DFT results

PtPd4Bi (C2/m), (010) surface, 8.5 Å film | r2SCAN | surface energy: 1.50 J/m²
TaIr (Pmma), (100) slab, 13.7 Å film | r2SCAN+SOC | surface energy: 2.39 J/m²
MgAg4Al2 (R-3m), (0001) slab, 20.8 Å film | r2SCAN | surface energy: 0.75 J/m²
Ba2Pt2Al (R-3m), (10-10) slab, 7.5 Å film | LDA (remark: doubtful: it includes the strain energy of another functional's geometry) | surface energy: 0.83 J/m²
Sr3YZn4 (P4/mmm), (110) slab, 5.3 Å film | HISS (remark: doubtful: it includes the strain energy of another functional's geometry) | surface energy: 0.62 J/m²
YRhGa (Pnma), (010) surface, 6.4 Å film | r2SCAN | surface energy: 1.43 J/m²
trigonal Na3InCl6, (0001) slab, 6.2 Å film | LDA (remark: doubtful: it includes the strain energy of another functional's geometry) | surface energy: 0.23 J/m²
PdNiCu (I4mm), (110) slab, 3.7 Å film | PBEsol | surface energy: 2.05 J/m²
TaRu3Al2 (P4/mmm), (110) slab, 4.3 Å film | r2SCAN+SOC | surface energy: 2.65 J/m²
Nb4VIr5 (P4/mmm), (110) slab, 4.0 Å film | HSE06 (remark: doubtful: it includes the strain energy of another functional's geometry) | surface energy: 2.96 J/m²
Ta3WMo8 (Immm), (001) slab, 14.3 Å film | r2SCAN | surface energy: 3.64 J/m²
Zr2NiCu (P21/m), (001) surface, 11.9 Å film | HSE06 (remark: doubtful: it includes the strain energy of another functional's geometry) | surface energy: 2.06 J/m²
SrAu2Zn2 (I4/mmm), (100) slab, 6.3 Å film | PBEsol | surface energy: 0.91 J/m²
orthorhombic perovskite YGaO3, (001) slab, 10.5 Å film | PBEsol | surface energy: 1.47 J/m²
Y3Ni2Zn (P4/mmm), (101) slab, 6.5 Å film | HSE06 (remark: doubtful: it includes the strain energy of another functional's geometry) | surface energy: 1.42 J/m²
Ta4W5 (P-3m1), (10-10) slab, 11.7 Å film | PET-OMAD-S (machine-learned potential) | surface energy: 3.39 J/m²